La2Pd4InGe3 in P-4m2 by PBEsol → electronic DOS in a window of about ±0.4 eV centered on the Fermi energy 0.592 states/eV per atom
ScTiAl6 in P4/mmm, neutral Al-on-Ti antisite, 64-atom cell by v2-sregTM → electronic DOS in a window of about ±0.4 eV centered on the Fermi energy 0.412 states/eV per atom
Sn₂Al₃RhLa₃ in No. 157, In_Sn defect, substituted fraction x = 1/6 by HISS → electronic DOS in a window of about ±0.4 eV centered on the Fermi energy 0.286 states/eV per atom
Rb3KZnP2 in R3m by PBEsol → transverse elastic wave velocity in the polycrystal 1.687 km/s, Debye temperature (elastic) 169.4 K
Al₅Ni₂Ta in No. 139, (100) facet, 3.9 Å thick by r2SCAN → mean nearest-neighbour distance 2.421 Å, separation of the film's two opposite outermost atomic planes 2.239 Å, shortest interatomic distance 2.355 Å
V3SiC in Pnma, (001) surface, 16.7 Å film by HSE06 (remark: doubtful: it includes the strain energy of another functional's geometry) → surface energy 2.87 J/m^2
Co2Pt2Ni3 in R3m by PBEsol → E_form 0.03 eV/atom
Pt2In3 in P-3m1, Tl substituting for In (11-fold site), 1 in 18 by PBEsol → electronic DOS in a window of about ±0.4 eV centered on the Fermi energy 0.264 states/eV per atom
Ti4C2GeSn in P-6m2, Zn substituting for Sn, 1 in 4 by HSE06 → substitution energy E_sub -0.21 eV
Pt₃RhNb₄ in No. 123 by r²SCAN+SOC → electronic DOS in a window of about ±0.4 eV centered on the Fermi energy 0.664 states/eV per atom
ZrSi2C3 in Pmm2, neutral Zr interstitial, 24-atom cell, from the pure elements by PET-OMAD-S (machine-learned potential) → formation energy E_f 1.22 eV
Cu₂USi₂ in No. 129, neutral Cu_U defect, 30 atoms per supercell by PBEsol → electronic DOS in a window of about ±0.4 eV centered on the Fermi energy 1.186 states/eV per atom, spin polarisation of the electronic states near the Fermi level 65.44 %, cell spin magnetic moment 10.17 Bohr magnetons, maximum local spin moment 1.813 Bohr magnetons
Sn₂SiGe₄C in No. 6 by PET-OMat-S (machine-learned potential) → longitudinal sound velocity vl (polycrystalline) 4.506 km/s, transverse elastic wave velocity in the polycrystal 2.539 km/s, Debye temperature (elastic) 296.7 K
V₂HfSr₃O₉ in No. 164, neutral Vac_Sr defect (site 1 of 2), 30 atoms per supercell by r2SCAN → average outward relaxation of the first-neighbor shell around the defect 0.039 Å, maximum host-atom displacement 0.155 Å
Ga₅Mn₂ in No. 127, (100) facet, 13.0 Å thick by r2SCAN → mean nearest-neighbour distance 2.590 Å, separation of the film's two opposite outermost atomic planes 12.55 Å, shortest interatomic distance 2.493 Å
WGeAs in No. 12, (010) facet, 4.9 Å thick by HISS → calculated band gap Eg 0.00 eV
InZnTi₄O₂ in No. 187, neutral Zn_Ti defect (site 2 of 2), pure-element reservoirs, 32-atom supercell by LDA (remark: doubtful: it includes the strain energy of another functional's geometry) → formation energy E_f 1.08 eV
GaNi₉Sc₂ in No. 123, Fe_Ni defect (site 3 of 4), substituted fraction x = 1/36 by PET-OMat-S (machine-learned potential) → substitution energy E_sub 0.69 eV
Al₅Ti₂Zr in No. 12 by HSE12 → electronic DOS in a window of about ±0.4 eV centered on the Fermi energy 0.336 states/eV per atom
AlZr₃C₂ MAX phase, Ge_C defect, substituted fraction x = 1/12 by r2SCAN → cell parameter a 3.374 Å, c 20.00 Å, average distance from the dopant site to its 6 nearest neighbors 2.541 Å, ΔV_atom/V_atom 2.675 %
Ga₆Cu₄Y in No. 187, Ge_Ga defect (12-fold site), substituted fraction x = 1/18 by PBEsol → substitution energy E_sub 0.42 eV
Al₄PAs₂Sb in No. 121, (100) facet, 11.5 Å thick by PBEsol → surface energy 1.09 J/m^2
ordered AlAs₀.₆Sb₀.₄ in No. 160, (112̄0) facet, 8.3 Å thick by PBEsol → surface energy 0.65 J/m^2
fct PtCo, Ti_Pt defect, substituted fraction x = 1/16 by PBEsol (remark: doubtful) → substitution energy E_sub -1.41 eV